First-principles data

crystal & symmetry & system & method & remark & result \\
\hline
tetragonal B2V3 & P4/mbm & substitutional Ge on the vanadium site (Ge_{V}) (12-fold site), 1 out of 18 & DFT (r2SCAN) & - & a-axis lattice constant 5.699 Å; cell parameter along the c axis 3.013 Å; doped-site bond distance d_avg, averaged over the 12 nearest neighbours 2.528 Å; change in average atomic volume 0.173 % \\
rhombohedral AuGa2Sc4Zn & R-3m & substitutional Li on the Zn site (Li_{Zn}), 1 out of 4 & hybrid DFT (HSE06) & - & density of states within about 0.4 eV of the Fermi energy 0.434 states/eV per atom \\
orthorhombic InS2Sc4 & Cmcm & neutral missing In atom (v_{In}), supercell size: 28 atoms & DFT (PBEsol) & doubtful: it relaxed to a cell whose proportions differ from the given one's by over 8% & density of states within about 0.4 eV of the Fermi energy 0.700 states/eV per atom \\
orthorhombic Au12BiIn3 & Amm2 & - & SCAN+rVV10 & - & density of states within about 0.4 eV of the Fermi energy 0.278 states/eV per atom \\
tetragonal BaBiFS2(100) slab & P4/nmm & 8.4 Å slab & DFT (LDA) & - & IP 5.29 eV \\
BaCa & P4/nmm & (110) surface, 9.9 Å film & PET-OMat-S (machine-learned potential) & - & E_surf 0.26 J/m^2 \\
orthorhombic AsCa2H & Cmcm & neutral H self-interstitial (H_{i}), supercell size: 32 atoms & DFT (r2SCAN) & - & calculated widest gap in the density of states around EF 1.697 eV; calculated E_gap (HOMO-LUMO) 0.000 eV \\
cubic IrNiY2(110) slab & Fm-3m & 7.1 Å slab & BLYP & - & density of states within about 0.2 eV of the Fermi energy 0.659 states/eV per atom \\